{"formula": "(11-2) monoclinic Ti4CoN2 surface", "sg": "C2/m, No. 12", "xc": "r²SCAN+rVV10", "surface energy σ [J/m^2]": 1.9}
{"formula": "(20-1) monoclinic NbTe16Se7O56 surface", "sg": "Cm, No. 8", "xc": "r²SCAN+rVV10", "surface energy σ [J/m^2]": 0.4}
{"formula": "trigonal ordered Ge0.5Si0.5O2", "sg": "P3_121, No. 152", "case": "ion: Li, by: interstitial, directions: 1", "xc": "HSE06 (on a learned potential's structures, which DFT didn't relax again where its forces were small, with any size correction from that potential's own relaxations, and in HSE06's lattice)", "HSE06 migration barrier of interstitial Li along the lowest-energy path [eV]": 0.193}
{"formula": "monoclinic Fe4Pt5Zn", "sg": "C2/m, No. 12", "xc": "r2SCAN", "shear modulus [GPa]": 79, "tensile modulus [GPa]": 210}
{"formula": "tetragonal Sc2RuIn", "sg": "P4/mmm, No. 123", "xc": "r2SCAN", "volumetric mass density [g/cc]": 6.57, "energy relative to the most stable decomposition products [meV atom⁻¹]": -30, "cohesive energy [eV per atom]": 4.84, "density of states at the Fermi level [per eV per atom]": 0.31}
{"formula": "monoclinic TlLaP2S6", "sg": "P2_1/c, No. 14", "xc": "r²SCAN+U, at the excited state's structure", "E_CBM − E(Ce³⁺ 5d) [eV]": 0.61}
{"formula": "(102) tetragonal Mg2PdAg surface", "sg": "P4/mmm, No. 123", "xc": "r2SCAN", "electron work function [eV]": 4.1}
{"formula": "tetragonal BeSnP2", "sg": "I-42d, No. 122", "xc": "r²SCAN+rVV10", "calculated direct band gap [eV]": 1.32}
{"formula": "β-SnS", "sg": "Cmcm, No. 63", "xc": "HSE06", "calculated energy gap [eV]": 0.6, "experiment": "SnS (orthorhombic, Pnma): band gap 1.08 eV (single crystal, 300 K, indirect, optical absorption)"}
{"formula": "trigonal NaPd2Se3", "sg": "P-3m1, No. 164", "xc": "r²SCAN+rVV10", "volumetric mass density [g/cc]": 5.94, "energy relative to the most stable decomposition products [meV atom⁻¹]": 7, "cohesive energy [eV per atom]": 3.61}
{"formula": "monoclinic Bi8In3Nb4BO28", "sg": "P2/m, No. 10", "case": "spin-paired calculation", "xc": "HSE06", "ΔHf [eV per atom]": -1.7}
{"formula": "monoclinic Ce2Ni4Ga3", "sg": "C2/m, No. 12", "xc": "r2SCAN", "ΔHf [eV per atom]": -0.4}
{"formula": "orthorhombic TmCoSi", "sg": "Pnma, No. 62", "xc": "r2SCAN", "volumetric mass density [g/cc]": 8.85, "energy relative to the most stable decomposition products [meV atom⁻¹]": 9, "density of states at the Fermi level [per eV per atom]": 0.63}
{"formula": "(021) orthorhombic Sr2Ni9Ge surface", "sg": "Cmmm, No. 65", "xc": "r2SCAN", "surface energy σ [J/m^2]": 1.5}
{"formula": "(121) orthorhombic KCaBr3 surface", "sg": "Pnma, No. 62", "xc": "r²SCAN+rVV10", "surface energy σ [J/m^2]": 0.4}
{"formula": "orthorhombic SmNb2N4", "sg": "Pnma, No. 62", "xc": "HSE06", "remark": "4f levels left out", "calculated energy gap [eV]": 0.0}